| compound | space group | case | functional | result |
|---|---|---|---|---|
| Ba2GaTaO6 | Fm-3m, no. 225 | - | r2SCAN+D3(BJ)-ATM | volume 13.0 Å³/atom |
| VPd2Ni2 | C2/m, no. 12 | - | DFT (r2SCAN) | density 9.977 g/cm³; mean distance to the nearest neighbour 2.542 Å; lattice constant a 8.294 Å; lattice constant b 3.582 Å; lattice constant c 5.944 Å; β of the conventional cell 134.1 ° |
| Ba3SrHf2S8 | C2, no. 5 | - | MACE-MPA-0 (machine-learned potential) | formation energy -1.86 eV/atom |
| In2AlP2As | P-3m1, no. 164 | - | DFT (r2SCAN) | lowest optical phonon at the zone centre (negative if imaginary) 74.16 cm⁻¹ |
| MgZnY4Sc2N2 | I4/mmm, no. 139 | - | hybrid DFT (HSE06) | transverse speed of sound in a polycrystal 3.755 km/s; elastic Debye temperature 449.0 K |
| orthorhombic NiGe | Pnma | +3% uniaxial strain along [010], other dimensions held | DFT (r2SCAN) | density of states within about 0.2 eV of the Fermi level 0.317 states/eV per atom; uniaxial stress, positive in tension 5.899 GPa |
| α-quartz SiO2 | P3_221, no. 154 | under an applied pressure of 3 GPa | DFT (r2SCAN) | change in volume -6.406 % |
| ScGaAlN3 | Imm2, no. 44 | [010] axis strained uniaxially by +0.75% | DFT (r2SCAN) | energy relative to the unstrained cell 0.409 meV/atom; uniaxial stress, positive in tension 1.918 GPa |
| TiAuNiAl | F-43m, no. 216 | - | MACE-MPA-0 (machine-learned potential) | volume 14.8 Å³/atom |
| ordered Sc0.75Al0.25N | C2/m, no. 12 | - | DFT (r2SCAN) | lattice constant a 10.31 Å; lattice constant b 3.113 Å; lattice constant c 5.414 Å; density 4.223 g/cm³; mean distance to the nearest neighbour 2.166 Å; β of the conventional cell 99.63 ° |
| chalcopyrite CuInSe2 | - | biaxial ε∥ = +0.8%, (110) plane | PET-OMat-S (machine-learned potential) | energy relative to the unstrained cell 1.017 meV/atom; mean in-plane stress, positive in tension 0.773 GPa |
| GaAlP2 | P2/m | - | GFN1-xTB (tight binding) | volume 23.0 Å³/atom |